| compound | space group | system | functional | remark | result |
|---|---|---|---|---|---|
| PtCo3Rh | - | (11-20)-cut slab, thickness of about 8 Å, with substitution of the outermost Rh by Cu | r²SCAN | - | net magnetic moment μ 1.34 μ_B/atom |
| AgSbSe | Pnma | (010) slab, film 4.3 angstroms in thickness | MS-B86bl | - | IP 4.91 eV |
| Ag8Sb | I4/mmm | (100) slab, film 8.7 angstroms in thickness | WC | doubtful | electron work function 4.18 eV |
| BaGeAs | P-6m2 | (11-20) slab, film 13.7 angstroms in thickness | r2SCAN+SOC | - | electron work function 3.32 eV |
| Be2Cu4Sn2PS7 | Ima2 | middle pair | HSE | - | computed HOMO-LUMO energy gap ΔEHL 0.000 eV |
| Co3Pd2 | P63/mmc | - | GGA-PBEsol | - | average DOS within approximately ±0.4 eV of the Fermi level 0.986 states/eV per atom; spin polarization ratio near the Fermi energy -65.22 %; polycrystalline shear modulus in the Voigt-Reuss-Hill approximation 93.75 GPa; polycrystalline Young's modulus (Hill) 246.0 GPa; elastic stiffness c11 360.4 GPa; elastic stiffness c12 157.8 GPa |
| Y5AsSb4 | I4/mmm | (001) slab, film 15.1 angstroms in thickness | LDA | - | average DOS within approximately ±0.2 eV of the Fermi level 0.134 states/eV per atom |
| Sc4NS | C2/m | phosphorus at the sulfur position, substituted fraction x = 1/6 | LDA | doubtful: it includes the strain energy of another functional's geometry | substitutional energy 1.40 eV |
| Mo4W3Nb4 | C2/m | (110) slab, film 13.3 angstroms in thickness | HISS | doubtful: it includes the strain energy of another functional's geometry | surface energy per unit area 3.46 J m⁻² |
| Ni13Cr2 | P-1 | - | r²SCAN | - | average DOS within approximately ±0.4 eV of the Fermi level 1.499 states/eV per atom |
| Ru4Zr3Sc | R-3m | (10-10) slab, film 3.9 angstroms in thickness | vdW-DF-C09 | - | average DOS within approximately ±0.2 eV of the Fermi level 1.041 states/eV per atom |
| Al3InP3As | Pmm2 | neutral vacant aluminum site (site 3 of 3), 32-atom supercell | PBEsol+D3(BJ) | doubtful: the moment doesn't fit the electron count, so bands are partly filled on this k-mesh | net magnetic moment of the simulation cell (spin only) 1.37 μ_B; largest atomic spin magnetic moment 0.432 μ_B |
| CoYGe2 | Cmcm | (100) slab, film 10.2 angstroms in thickness | SG4 | doubtful: it includes the strain energy of another functional's geometry | surface energy per unit area 1.60 J m⁻² |
| Sr4SbAsBr2 | I-4m2 | - | LDA (VWN) | doubtful: it includes the strain energy of another functional's geometry | mixing energy relative to Sr2SbBr and Sr2AsBr in the I41/amd structure 8.231 meV per atom |
| Cu2AgMg | I-4m2 | (100) slab, film 5.8 angstroms in thickness | MGGAC | doubtful | electron work function 4.23 eV |
| Al2In3P3Sb2 | Cm | neutral phosphorus-on-aluminum antisite (next to 4 Sb), 30 atoms per supercell, pure elements as reference | r²SCAN | - | E_f 2.17 eV |